[r2SCAN+SOC] Y2CuZn4Ga3 in P-4m2, -2% biaxial strain in the (100) plane: energy relative to the unstrained cell = 8.742 meV/atom, mean in-plane stress, positive in tension = -4.024 GPa
[PET-OMat-S (machine-learned potential)] Co2B in I4/mcm, -1% uniaxial strain along [110]: energy relative to the unstrained cell = 0.930 meV/atom, uniaxial stress, positive in tension = -3.372 GPa
[rigid-ion Morse (force field)] ordered Mg0.75Zn0.25O in Pmmm, biaxially strained by +2% in the (100) plane: energy relative to the unstrained cell = 7.889 meV/atom, mean in-plane stress, positive in tension = 6.540 GPa
[PET-OMat-S (machine-learned potential)] Sr2HfNiO6 in P4/mmm, biaxially strained by -2.25% in the (110) plane: energy relative to the unstrained cell = 11.11 meV/atom, mean in-plane stress, positive in tension = -6.329 GPa
[r²SCAN] Fe3Ge in Pm-3m, +1% strain applied along the [001] axis (remark: doubtful): energy relative to the unstrained cell = -0.045 meV/atom, uniaxial stress, positive in tension = 1.094 GPa
[GGA-PBEsol] K5PdAgO2 in P4/mmm, +1% uniaxial strain along [001]: energy relative to the unstrained cell = 0.458 meV/atom, uniaxial stress, positive in tension = 0.592 GPa
[PET-MAD-S 1.6 (machine-learned potential)] Ga2AlN2P in Imm2, biaxially strained by -0.5% in the (010) plane: energy relative to the unstrained cell = 0.667 meV/atom, mean in-plane stress, positive in tension = -1.525 GPa
[rVV10] C4H8N10O8 in P-1, +1.5% biaxial strain in the (001) plane: energy relative to the unstrained cell = 0.413 meV/atom, mean in-plane stress, positive in tension = 0.460 GPa
[MACE-MPA-0 (machine-learned potential)] ordered Sn0.75Ge0.25O2 in Immm, biaxially strained by -2.4% in the (001) plane: energy relative to the unstrained cell = 23.01 meV/atom, mean in-plane stress, positive in tension = -13.72 GPa
[GGA-PBEsol] antiperovskite Ti3AlN, +3.6% strain applied along the [001] axis (remark: doubtful): energy relative to the unstrained cell = 4.401 meV/atom
[rigid-ion Morse (force field)] post-perovskite magnesium metagermanate, biaxially strained by +1% in the (001) plane: energy relative to the unstrained cell = 2.360 meV/atom, mean in-plane stress, positive in tension = 3.905 GPa
[r2SCAN+D3(BJ)] zirconium triselenide in P2_1/m, +0.8% strain applied along the [001] axis: energy relative to the unstrained cell = 0.170 meV/atom, uniaxial stress, positive in tension = 0.337 GPa
[LDA] CdHgSTe in P3m1, biaxially strained by +1.5% in the (11-20) plane: energy relative to the unstrained cell = 2.898 meV/atom, mean in-plane stress, positive in tension = 1.101 GPa
[PBEsol+D3(BJ)] K2Li4SbAs in Pmm2, +2.25% equibiaxial strain in (001), other strain components zero: energy relative to the unstrained cell = 4.537 meV/atom, mean in-plane stress, positive in tension = 1.419 GPa
[rVV10] carbon ditelluride in Pbcn, +1.6% equibiaxial strain in (001), other strain components zero: energy relative to the unstrained cell = 1.182 meV/atom, mean in-plane stress, positive in tension = 0.335 GPa
[MACE-MPA-0 (machine-learned potential)] Ag2HgSiS4 in Pmn2_1, biaxially strained by -1.5% in the (001) plane: energy relative to the unstrained cell = 2.555 meV/atom, mean in-plane stress, positive in tension = -1.178 GPa